With rSCAN, we obtain for Cr3Sb2V3 [R32] (at 20 GPa) a density of states within about 0.2 eV of the Fermi level of 0.686 states/eV per atom.